crystal & space group & system & functional & remark & ionization potential [eV] \\
\hline
Ca2GeB2O7(101) slab & P-42_1m, no. 113 & top layer O (out of BO3), then Ca, BO2 (out of BO3) and GeO, from the bulk band edges & r2SCAN meta-GGA & - & 6.83 \\
Sm2Ta2O7Cl2 & C2/m & (001) surface, ending in O over SmO2, from the bulk band edges & r2SCAN meta-GGA & 4f levels left out & 7.04 \\